Computed values

ordered In$_{0.25}$Ga$_{0.75}$Se (P3m1, trigonal) was studied in PBE+D3(BJ), where its electron band mass equals 0.09 m0.
Within PBEsol, ordered Hf$_{0.5}$Zr$_{0.25}$Ti$_{0.25}$O$_{2}$ (Pm, monoclinic) (+1.5% biaxial strain in the (010) plane) (remark: doubtful) is found to have an electron band mass of 3.64 m0.
ordered Na$_{0.6}$Li$_{0.4}$F (R$\bar{3}$m, rhombohedral) (+4.5% uniaxial strain along [0001], other dimensions held) was studied in PBE, where its electron band mass equals 0.67 m0.
Within PBE, ilmenite-type zinc metagermanate (+2% uniaxial strain along [1-100], other dimensions held) is found to have an electron band mass of 0.20 m0.
Within PBEsol, NaCl-type caesium bromide is found to have an electron band mass of 0.37 m0.
ordered AlSb$_{0.25}$As$_{0.75}$ (P$\bar{4}$3m, cubic) was studied in SCAN, where its electron band mass equals 0.19 m0.
WSSe (P$\bar{6}$m2, hexagonal) (-3% biaxial strain in the (0001) plane) was studied in GFN1-xTB (tight binding), where its electron band mass equals 0.50 m0.
Within PBE+D3, GeSiO4 (Cmmm) (+1.6% uniaxial strain along [100]) is found to have an electron band mass of 0.31 m0.